DFT results

Task: estimate the rev-vdW-DF2 result for PdSeS [P21/c] (-0.5% biaxial strain in the (001) plane).
Answer: V/N 20 Å³ per atom

Task: estimate the PET-MAD-S 1.6+D3(BJ) (machine-learned potential) result for Au2 Cl3 I3 K2 [Fmm2] (remark: without LO-TO splitting).
Answer: highest-frequency Γ mode without LO–TO splitting 343 cm-1